First-principles data

YAuSn (P63mc)
functional: DFT-r2SCAN
highest phonon frequency: 184 cm-1
mean phonon frequency: 115 cm-1
Debye temperature of the mean phonon frequency: 221 K
widest phonon gap: 7 cm-1
zero point energy: 21.4 meV/atom
isochoric specific heat at 298 K: 0.180 J/(g K)